Computed values

We ran r²SCAN+rVV10 on the reaction Al-O + H2 → Al-H + H-O of one molecule with one Al-O bond in a-Al2SiO5 (reactant state with the molecule at one representative scissile bond (1.76 Å), target Al centre bound to 4 O, leaving-group O bound to 3 Al at 114° and 128° to the scissile bond) (remark: a learned potential made the glass) and found that its distance of the departing oxygen atom from the attacked aluminum atom is 1.76 Å, its Al(attacked)–H(attacking, from the molecule) distance is 3.11 Å, its distance between the molecule's attacking and transferred hydrogen atoms is 0.75 Å and its leaving O–transferred H separation is 2.79 Å.